Simulation summary

Within r²SCAN+D3(BJ), Al4GeO8 (C2/m) is found to have a m<sub>e</sub>* of 0.43 m₀.
Within LDA, ordered BiSeI<sub>0.5</sub>Cl<sub>0.5</sub> (Cm) is found to have a m<sub>e</sub>* of 0.36 m₀.